First-principles data

compound	symmetry	case	method	remark	result
W₄S₃Se₃Te₂	P3m1	point defect Bi_Te (site 1 of 2), 1/6 substitution	r2SCAN+rVV10	doubtful: the moment doesn't fit the electron count, so bands are partly filled on this k-mesh	theoretical max. energy gap near E_F 0.272 eV; theoretical occupied-unoccupied gap 0.000 eV
Mg₂Zn₂H₅F₃	Cm	-	RPBE	doubtful: it includes the strain energy of another functional's geometry	E_mix (ref. MgZnF₄ and MgZnH₄, both P-421m) 0.284 meV per atom
B₂NP	R3m	(11-20) facet, thickness t = 7.2 Å	HSE03	-	theoretical bandgap energy 0.83 eV
Bi₂Sb₂STe₅	P-1	point defect V_Te⁰ (next to 4 Bi and 2 Sb), vs. pure elements, 30 atoms/cell	PET-OMat-S+D3(BJ) (machine-learned potential)	-	formation enthalpy 1.66 eV